Calculated properties

InAlPAs (Pmm2), under 0.5 GPa; DFT-PBE (remark: without LO-TO splitting); highest-frequency Γ mode without LO–TO splitting 388 1/cm